{"compound": "gaseous P4", "system": "name: tetraphosphorus", "method": "binary-encounter-Bethe (BEB) theory on G0W0 levels//ωB97X-D3(BJ)", "remark": "this method missed its lab check", "maximum total electron-impact ionization cross section [Å²]": 15.4}
{"compound": "gaseous Hdmap", "system": "name: 1-dimethylamino-2-propanol", "method": "binary-encounter-Bethe (BEB) theory on G0W0 levels//ωB97X-D3(BJ)", "remark": "this method missed its lab check", "maximum total electron-impact ionization cross section [Å²]": 18.7}